DFT results

amorphous HfO2 with 6.7 OH per nm², reaction Hf(NEtMe)4 → HfC12H32N4(H)* (in which the surface's O-H bond parts, with what it took from the surface in brackets; Hf(NEtMe)4 = tetrakis(ethylmethylamido)hafnium) at a full inhibitor layer of butanethiol (bound by BuSH + OH* → C4H9S* + H2O; 3.3 per nm²), 1.19 nm² cell by rev-vdW-DF2//r2SCAN+rVV10 (remark: not checked against measurements; one patch of a glass that a learned potential made) → reaction energy to the adsorbed products, relative to the separated reactants -1.13 eV
the reaction HCOOH* → CHOH* + O* on Mo(110) precovered with 5.3 Br per nm², 1.12 nm² cell by RPBE//rev-vdW-DF2 (remark: not checked against measurements; the layer rearranges into a higher form than its reference, and a lower one may exist; an adsorbed state may be short-lived) → reaction energy relative to isolated adsorbed species, without coadsorbate interactions -0.87 eV
methylated amorphous SiO2 (a model of SiOCH), with 2.8 Si-CH3 and 1.4 OH per nm², reaction O-H* + HBpin → O-B(pin)* + H2 (HBpin = pinacolborane), 1.45 nm² cell by ωB97M-V//r2SCAN+rVV10 (remark: not checked against measurements; one patch of a glass that a learned potential made; the slab may have a lower form) → reaction energy to the adsorbed products, relative to the separated reactants -1.34 eV, overall reaction energy, separated reactants to separated products -1.25 eV, gaseous product desorption energy 0.09 eV
the reaction Ti(cyclo[CCHCHCHCH])(N(CH3)2)3* → Ti(N(CH3)2)3* + cyclo[CCHCHCHCH]* on Si-terminated TiSi(210) (axes b < c < a) by optB88-vdW//rev-vdW-DF2 (remark: this method puts whole depositions too far uphill) → reaction energy relative to isolated adsorbed species, without coadsorbate interactions -0.51 eV
clean GaP(110), reaction Bi (adatom) + P (top layer) → Bi (top layer) + P (adatom) (an adatom's exchange into the top layer), 1.25 nm² cell by r2SCAN+rVV10 (remark: not checked against measurements) → energy of the products relative to the reactants 1.12 eV, ΔEr (product at best site found) 1.06 eV
dissociation of adsorbed N2H4 into adsorbed NH2NH and H on Ru(0001) with 1.3 preadsorbed Cp ligands per nm², 1.59 nm² surface supercell by r2SCAN+rVV10//rev-vdW-DF2 (remark: not checked against measurements) → reaction energy relative to isolated adsorbed species, without coadsorbate interactions -0.87 eV
the reaction Rh(CH2CHCH2)* → Rh(CH2CCH2)* + H* on Si-terminated MnP-type RhSi(011) (axes b < a < c) by optB88-vdW//rev-vdW-DF2 (remark: this method puts whole depositions too far uphill) → reaction energy relative to isolated adsorbed species, without coadsorbate interactions 0.66 eV
the reaction N2* → 2 N* on Mo/N-terminated β-Mo2N(001) by rev-vdW-DF2 (remark: not checked against measurements) → reaction energy relative to isolated adsorbed species, without coadsorbate interactions -1.16 eV
bare Co(0001) slab, reaction Ru(EtCp)2 → Ru(EtCp)* + EtCp* (Ru(EtCp)2 = bis(ethylcyclopentadienyl)ruthenium) at a full inhibitor layer of (dimethylamino)trimethylsilane (bound by SiMe3(NMe2) → SiC5H14N* + ½ H2; 2.0 per nm²), less one molecule per cell,, 1.47 nm² surface unit cell by r2SCAN+rVV10 (remark: not checked against measurements) → reaction energy to the adsorbed products, relative to the separated reactants -1.66 eV
the reaction CNH* → NH* + C* on Si-terminated NiSi2(111) by optB88-vdW//rev-vdW-DF2 (remark: not checked against measurements) → reaction energy relative to isolated adsorbed species, without coadsorbate interactions 0.80 eV
elementary step CH2* + * → CH* + H* on Mo5Si3(110) with Si termination by rev-vdW-DF2 (remark: not checked against measurements) → reaction energy relative to isolated adsorbed species, without coadsorbate interactions -0.20 eV
the reaction CH3N* → CH2N* + H* on Si-terminated CoSi2(111) by RPBE//rev-vdW-DF2 (remark: not checked against measurements) → reaction energy relative to isolated adsorbed species, without coadsorbate interactions -0.13 eV
amorphous Al2O3 with 7.2 OH/nm², reaction O-H* + Ru(EtCp)2 → O-Ru(EtCp)* + EtCpH (Ru(EtCp)2 = bis(ethylcyclopentadienyl)ruthenium) at a full inhibitor layer of acetylacetone (enol) (bound by Hacac + OH* → C5H7O2* + H2O; 3.6 per nm²), less one molecule per cell,, 1.11 nm² surface unit cell by HSE06-D3(BJ)//r2SCAN+rVV10 (remark: not checked against measurements; one patch of a glass that a learned potential made; the separated products may be too high; the slab has a lower form) → overall reaction energy, separated reactants to separated products 2.79 eV
hfac* + CH3CH2OH* → Hhfac* + CH3CH2O* on Rh(111), Hhfac: hexafluoroacetylacetone (enol), hfac: hexafluoroacetylacetonate by rev-vdW-DF2 (remark: not checked against measurements) → reaction energy relative to isolated adsorbed species, without coadsorbate interactions -0.17 eV
CH3C(CH)CH* → CH3CCH* + CH* on W(110) by optB88-vdW//rev-vdW-DF2 (remark: not checked against measurements) → reaction energy relative to isolated adsorbed species, without coadsorbate interactions -1.49 eV
reaction Al(Me-amd)(CH3)2* → Al(CH3)2* + Me-amd* on Ni(111), Me-amd: N,N'-dimethylacetamidinate by RPBE//rev-vdW-DF2 (remark: this method puts whole depositions too far uphill) → reaction energy relative to isolated adsorbed species, without coadsorbate interactions 0.11 eV